DFT results

Calculations on the (11-20) face of rhombohedral CsAcSSe [R3m] (t_film = 8.9 Å) with LAK yield an electron affinity of 1.69 eV. Calculations on the (110) face of cubic ZrNiCuAl [F-43m] (t_film = 4.3 Å) with HSE12s yield an electron affinity of 3.67 eV. Calculations on the (001) face of orthorhombic perovskite NaFeF3 (t_film = 8.1 Å) with HISS yield an electron affinity of 1.82 eV. Calculations on the (11-20) face of rhombohedral ordered In0.25Al0.75P0.25As0.75 [R3m] (t_film = 4.1 Å) with DFT-HSE06 yield an electron affinity of 3.46 eV. With DFT (LDA), we obtain for the (100) face of monoclinic Hg2As3Br [C2/c] (t_film = 8.0 Å) an electron affinity of 4.15 eV. Calculations on the (100) face of tetragonal ordered In0.5Ga0.25Al0.25Te [I-42m] (t_film = 4.1 Å) with DFT-r2SCAN yield an electron affinity of 4.57 eV. Calculations on a free-standing 2D crystal of rhombohedral ordered GaSe0.5S0.5 [R3m] (1L) with r²SCAN+D3(BJ) (remark: doubtful) yield an electron affinity of 3.67 eV. Calculations on the (001) face of triclinic CaCO3 [P-1] (t_film = 6.2 Å) with mBEEF yield an electron affinity of 1.25 eV. With r²SCAN+D3(BJ)-ATM, we obtain for the (010) face of monoclinic SrCuInSe3 [P21/m] (t_film = 4.0 Å) an electron affinity of 3.38 eV. With DFT-r2SCAN, we obtain for the (010) face of monoclinic Ag2HgSiS3Te [Cm] (t_film = 11.9 Å) an electron affinity of 4.63 eV. With DFT-HSE06, we obtain for the (010) surface of Al5As3Sb2 [Imm2] (10.4 Å film) an electron affinity of 4.38 eV. Calculations on the (010) face of monoclinic Sn5S6 [C2/m] (t_film = 11.2 Å) with r²SCAN+rVV10 yield an electron affinity of 4.39 eV. Calculations on the (110) face of triclinic Pb7S5Se2 [P-1] (t_film = 8.2 Å) with HISS yield an electron affinity of 3.42 eV. Calculations on the (010) face of monoclinic Cs2SiH2F4 [C2/m] (t_film = 8.8 Å) with N12-SX yield an electron affinity of 1.70 eV. Calculations on the (11-20) face of trigonal LaAuZnAs2 [P3m1] (t_film = 8.6 Å) with DFT-PBEsol yield an electron affinity of 3.34 eV. Calculations on the (11-20) face of rhombohedral HgZn2S3 [R3m] (t_film = 5.8 Å) with WC yield an electron affinity of 3.80 eV. With r²SCAN+D3(BJ), we obtain for the (100) face of tetragonal GaAl2N3 [I-4m2] (t_film = 9.4 Å) an electron affinity of 3.10 eV. Calculations on the (10-10) face of trigonal CdZn2S3 [P31m] (t_film = 11.7 Å) with SG4 yield an electron affinity of 3.78 eV. Calculations on a (010) film of GaAlN2 (about 8 Å thick, with In for the outermost Ga) with DFT-HSE06 yield an electron affinity of 1.84 eV. With DFT-PBEsol, we obtain for the (010) face of monoclinic ordered In0.5Ga0.5As0.75Sb0.25 [Cm] (t_film = 8.4 Å) an electron affinity of 3.94 eV. With DFT-r2SCAN, we obtain for the (11-20) surface of LiBC [P63/mmc] (8.2 Å film) an electron affinity of 3.17 eV. Calculations on the (100) face of monoclinic CsSbF4 [C2] (t_film = 11.3 Å) with DFT-PBEsol yield an electron affinity of 2.40 eV. Calculations on the (11-20) surface of CaBi2O6 [P-31m] (5.5 Å film) with DFT (LDA) yield an electron affinity of 6.56 eV. With WC, we obtain for the (101) face of tetragonal BaAl2Te4 [P4/nbm] (t_film = 5.2 Å) an electron affinity of 2.70 eV.